Calculated properties

* Ag2HgSiSe3Te (Cm), -0.75% biaxial strain in the (001) plane: PET-OMat-S (machine-learned potential) lowest zone-center optical phonon frequency (negative if imaginary) 23.65 cm⁻¹